Within HSE06-D3(BJ)//r²SCAN+rVV10, the etch step CH3F(g) → CH3 (on 1 O) + F (on 1 Al), with the surface's O-Al and O-Al formed, and O-Al parted (CH3F breaking its C-F bond) on amorphous Al2O3 (bare surface) (cell area 1.11 nm²) (remark: not checked against measurements; one patch of a glass that a learned potential made) is found to have an activation barrier (from the adsorbed state) of 1.43 eV, a transition-state energy (relative to the separated reactants) of 0.60 eV and a reverse barrier of 2.65 eV.

Within DFT-HSE06, Cr_Si in sinoite (disilicon dinitride oxide) (charge -2, spin 2, about C1 symmetry, nucleus: Si with 1 O at 1.58 Å and 3 N at 1.74 to 1.75 Å, 2.98 Å from the atom with the most spin) (remark: the isotropic part lacks core polarization) is found to have an isotropic ²⁹Si hyperfine coupling a of -4.17 MHz and an axial ²⁹Si hyperfine coupling b (A∥ = a + 2b) of -0.53 MHz.